Simulation summary

With r2SCAN+rVV10, we obtain for a surface O atom (bonded to Si, and to Hf of the adsorbate; 0.1 Å above the adsorbate-free surface's top heavy atom) beside reacted HfCp2Me2 (split into C11H13Hf (on O) and CH3 (on Si)) on dehydrated amorphous SiO$_{2}$ with strained, exposed Si sites and 1.4 free OH/nm² (coverage 0.69 per nm²) (remark: one small patch, and a learned potential made the glass; the surface is metastable, as it has a lower form; other products may be lower) an oxygen–silicon bond length of 1.59 angstrom and a distance from surface O to the bonded Hf atom of the adsorbate of 1.96 angstrom.